First-principles data

Ba5V3O12F (P63/m), (0001) surface; band alignment in G0W0 (on r2SCAN's bands); ionisation energy of the most stable surface (G₀W₀) 6.92 eV; depth of the G0W0 conduction band minimum below the vacuum level at the most stable surface 0.30 eV
(001) rubidium tetrafluoroaluminate surface (P4/mbm); band alignment in G0W0 (on r2SCAN's bands); ionisation energy of the most stable surface (G₀W₀) 9.24 eV; depth of the G0W0 conduction band minimum below the vacuum level at the most stable surface -3.18 eV
(312) ordered Mg0.2Zn0.8Te surface (I-4); band alignment in G0W0 (on r2SCAN's bands); ionisation energy of the most stable surface (G₀W₀) 6.38 eV; EA (G0W0) 3.53 eV
(001) TiScTlO4 surface (P4/nmm); band alignment in G0W0 (on r2SCAN's bands) (remark: the crystal distorts in a learned potential); ionisation energy of the most stable surface (G₀W₀) 5.16 eV; EA (G0W0) 1.96 eV